DFT results

Formula	Theory	Remark	Substitutional nickel energy relative to the most stable nickel state there [eV]	E(Ni_Rh + V_Rh pair) − E(most stable Ni state there) [eV]
Ni diffusion in bulk Rh	GGA-PBEsol	the same calculation in r2SCAN missed its lab check	0.00	2.03